Formula & Symmetry & System & Theory & Remark & Result \\
\hline
anatase TiO2 with 2 La for Ti and 2 F for O in 8 formula units & - & lowest arrangement found, stress-free, space group P-1, the ideal anatase cell's axes a ≤ b, single domain at 0 K and fixed strain & PBEsol & the same calculation in r2SCAN+rVV10 missed its lab check; the anatase cell is partly reconstructed & lowest principal static permittivity 21.2; middle principal static permittivity 49.3; highest principal static permittivity 70.9 \\
amorphous In-Ga-Zn-O (In:Ga:Zn = 1:3:2) & - & O atom (bonded to 2 Ga and 1 Zn; 2.85 Å from the defect) at interstitial H (charge +1; as a hydroxyl; nearest metals Ga at 2.3 Å, Zn at 2.4 Å, Ga at 3.3 Å, Zn at 3.3 Å and Zn at 3.4 Å) & LAK on r²SCAN geometries & such values missed their lab check; a learned potential made the glass & quadrupole coupling C_Q of ¹⁷O 5.85 MHz \\
Si & - & complex formed by Cl in an interstitial position and a single vacancy, in its lowest form at each charge & HSE06 & the spin is unsure; it may have changed its form & transition level above the valence band top at -2% biaxial strain in the (001) plane in the most favourable orientation (+1/0) 0.678 eV \\
monoclinic Ga$_{2}$O$_{3}$ & - & Zn-on-Ga substitution, charge 0, spin 1/2, on the Ga site with 4 O at a mean 1.84 Å, about Cs symmetry, nucleus: O with 1 Zn at 2.02 Å and 2 Ga at 2.04 to 2.05 Å, with the most spin & r²SCAN on HSE06 geometries & in a test radical the isotropic part was over 25% off the all-electron value & isotropic ¹⁷O hyperfine coupling a -93.7 MHz; axial ¹⁷O hyperfine coupling b (A∥ = a + 2b) -112 MHz \\
B at the Σ13 symmetric tilt grain boundary of hcp Ru with boundary plane (31-40) and tilt axis [0001] & - & substituting on the most compressed Ru site, one solute atom per 0.83 nm² & r2SCAN & this method missed its lab check & segregation energy from an interstitial site in bulk Ru (negative if bound) -0.41 eV \\
Nb at the Σ11 (332)[1-10] STGB in bcc Mo & - & one solute atom per 0.93 nm² & r2SCAN & only its sign was checked against measurements & Rice-Wang change in the work of separation per solute atom (negative if embrittling) (solute at its most stable site on either fracture surface) 0.03 eV; change in the work of separation per area (solute at its most stable site on either fracture surface) 0.01 J/m² \\
the third intermediate in the aqueous cleavage of the Si-N bond of Si(NHSiH3)3-NH2 (a cluster model of silicon nitride) by HF with H3PO4 & - & 3 further explicit waters, etchant at 1 mol/L, its parts already together, associative path; at this point: adduct & ωB97M-V/SMD//B3LYP-D4 & - & Si-N Wiberg bond order (bond to the leaving group) 0.44; intrinsic atomic orbital charge on the central Si 1.73 e; intrinsic atomic orbital charge on the leaving N -0.74 e \\
the aqueous cleavage of the Si-C bond of Si(CH3)2(OH)-CH3 (a cluster model of a low-k organosilicate) by OH⁻ & - & 3 further explicit waters, etchant at 1 mol/L, an alternative to the lowest path found, associative path & ωB97M-V/SMD//B3LYP-D4 & this method missed its lab check & Gibbs energy barrier at 25 °C (largest rise from the reactants or any minimum reached first) 146.9 kJ/mol \\
InGaZnO$_{4}$ in the amorphous state & - & over 5 cells of 105 atoms & rev-vdW-DF2 on r²SCAN+rVV10 geometries & a learned potential made the glass & computed median gap at Γ with tail states 0.98 eV \\
Rh adatom on a free-standing h-BN monolayer with a 21.8° 5-7 grain boundary with B-B bonds & - & - & rev-vdW-DF2 on r²SCAN+rVV10 geometries & not checked against measurements & barrier to pass through the sheet from where it lands (from above) 3.06 eV; barrier to pass through the sheet from where it lands (from below) 2.44 eV \\
acid hydrolysis of the Si–N bond in the SiCN cluster model Si(OH)$_{3}$-NHSi(CH$_{3}$)$_{3}$ by aqueous H$_{3}$O⁺ & - & 3 further explicit waters, etchant at 1 mol/L, associative path & ωB97M-V/C-PCM//B3LYP-D4 & this method missed its lab check; ωB97M-V's Si-N barriers are far below those from measured etch rates & Gibbs energy barrier at 25 °C (largest rise from the reactants or any minimum reached first) 42.4 kJ/mol; log10 of the Eyring rate per bond in s⁻¹ (25 °C, 1 mol/L of etchant) 5.4 \\
formation of surface-bound ethylcyclopentadienyl and SiCl from adsorbed cyclo[C(CH$_{2}$CH$_{3}$)(SiCl)CHCHCHCH] on the mixed Ni–Si termination of NiSi(111) & - & - & harmonic transition-state theory on optB88-vdW//rev-vdW-DF2 & the same calculation in rev-vdW-DF2 missed its lab check on barriers & log10 of the backward rate constant in s⁻¹ (300 °C, per site at unit coverages) 0.7 \\
amorphous gallium zinc oxide with an atomic Ga:Zn ratio of 2:1 & - & O atom (bonded to 2 Ga and 1 Zn; 2.93 Å from the defect) at an O vacancy holding two H (charge +2; as one H on metal and a hydroxyl; the missing O was bonded to 3 Ga; nearest metals Ga at 1.6 Å, Ga at 2.0 Å, Ga at 2.3 Å, Zn at 3.1 Å and Ga at 3.2 Å) & r2SCAN & such values missed their lab check; a learned potential made the glass & quadrupole coupling C_Q of ¹⁷O 5.87 MHz; field-gradient asymmetry η 0.60 \\
amorphous SiO$_{2}$ with an areal OH density of 4.1 groups/nm² & - & reaction O-H* + SiHMe(OEt)2 → O-SiHMe(OEt)* + EtOH (first ligand exchange), 1.45 nm² cell & r²SCAN+rVV10 & one patch of a glass that a learned potential made & H-O distance at the transition state (a bond that the reaction forms) 1.12 Å; Si-O distance at the transition state (a bond that the reaction forms) 2.07 Å; O-H distance at the transition state (a bond that the reaction breaks) 1.31 Å; Si-O distance at the transition state (a bond that the reaction breaks) 1.79 Å; lower bound on the transition state's imaginary frequency 617 cm-1 \\
Sr and Ge co-doped wurtzite GaN (16.7% and 16.7% of cation sites, respectively) & - & stress-free, one quasi-random Ga32Sr8Ge8N48 cell, single domain & r²SCAN+rVV10 & this method missed its lab check; linear only in small strains; functionals disagree widely & piezoelectric constant d33 -3.0 pm/V; piezoelectric constant d33,f of a clamped film (along c) -3.69 pm/V \\
HfO$_{2}$ (amorphous) on MoS$_{2}$ (monolayer) & - & O atom (bonded to 1 H at 0.97 Å and 2 Hf at 2.10 to 2.17 Å; bonded to the added H; 1.1 Å into the amorphous HfO2 from the interface) at interstitial H (charge +1; 0.2 Å into the amorphous HfO2 from the interface) in a stack & HSE06 on HSE06+D3(BJ) geometries & one small model of the interface & intrinsic-atomic-orbital (IAO) charge of O (ground state) -0.77 e \\
gas-phase reaction YCl3(OMe2) → YCl3 + Me2O & - & - & PBE0-D3(BJ) & not checked against measurements & bond dissociation enthalpy at 298 K 131.6 kJ/mol; reaction entropy at 298 K and 1 bar 139 J/(mol K) \\
wurtzite AlN(0001) film sandwiched between two Pd(110) electrodes under short-circuit boundary conditions & - & 8 cation planes thick, fcc Pd strained to fit the film, abrupt single-domain model & r²SCAN+rVV10 & not checked against measurements & out-of-plane zero-field polarization of the structure in the film's middle (counted from the layered hexagonal structure) 132.6 μC/cm²; electric displacement field in the film's middle 130.6 μC/cm²; out-of-plane strain in the film's middle (relative to the bulk at the same in-plane lattice) -0.2 %; mean out-of-plane polar cation-anion offset in the bulk 0.59 Å \\
MoSi$_{2}$ & I4/mmm & unsupported 0.78-nm-thick nanosheet with (001) faces, made, 6 atomic layers, both faces Si-terminated and cut 1.29 Å above the next Mo layer, with 9.7 O atoms/nm² adsorbed in an ordered layer on the top face & RPBE on rescaled r²SCAN geometries & partly reconstructed from the ideal cut & density of states at the Fermi level (per atom of the conductor) 0.350 states/(eV atom) \\
pristine W(110) & - & reaction HfCp2Cl2 → C10H9Cl2Hf* + H* (by C-H scission; HfCp2Cl2 = dichlorobis(cyclopentadienyl)hafnium) at a full inhibitor layer of acetylacetone (enol) (bound by Hacac → C5H7O2* + ½ H2; 2.7 per nm²), 1.48 nm² cell & rev-vdW-DF2//r²SCAN+rVV10 & not checked against measurements & transition-state energy (relative to the separated reactants) 2.49 eV; activation barrier (from the adsorbed state) 2.94 eV; shift of the transition-state energy by the inhibitor (inhibited less uninhibited surface, each at its best site) 4.36 eV; reaction energy (from the separated reactants to the adsorbed products) 1.79 eV \\
pristine Cu(111) & - & reaction HfCp(NMe2)3 → Hf(NMe2)3* + C5H5* (HfCp(NMe2)3 = (cyclopentadienyl)tris(dimethylamido)hafnium), 0.88 nm² cell & optB88-vdW//r²SCAN+rVV10 & not checked against measurements & reaction energy (from the separated reactants to the adsorbed products, with the surface annealed) -1.39 eV \\
trigonal LiNbO$_{3}$ & - & B in an interstitial position, with the pure elements as reservoirs & HSE06 & a lower state may be missing; not checked against measurements & formation energy with Fermi level in mid gap -3.58 eV; most stable charge with Fermi level in mid gap 3 e; formation energy with Fermi level at valence band top (charge +3) -11.42 eV; formation energy with Fermi level at valence band top (charge +2) -7.19 eV \\
the gas-phase dissociative ionization e⁻ + InBrI → InBr⁺ + I + 2 e⁻ & - & - & PBE0-D3(BJ)//ωB97X-D3(BJ) & not checked against measurements & thermochemical threshold energy at 0 K 10.16 eV \\
amorphous Si$_{3}$N$_{4}$ bearing 4.3 NH$_{2}$ groups and 4.3 NH groups per square nanometer & - & Ti atom (bonded to 4 N, and to N of the surface) of intact adsorbed Ti(NMe2)4, coverage 0.86 per nm² & HSE06 ΔSCF on r²SCAN+rVV10 geometries & not checked against measurements; one small patch, and a learned potential made the glass; the surface is metastable, as it has a lower form; partly dissociated, with a bond stretched by over 18%; a bond of the surface opens; less sure, as electrons probably drifted into a level that the hole pulls down; less sure for a transition metal in a compound & core-level Ti 2p3/2 binding-energy shift (relative to Ti bonded to 4 N in gaseous Ti(NMe2)4) -0.18 eV \\